CrMoO₆ [#85] by DFT-PBEsol -> V/N 13.0 Å³/atom
ordered Mg₀.₂₅Zn₀.₇₅O [#25] by BLYP -> V/N 12.7 Å³/atom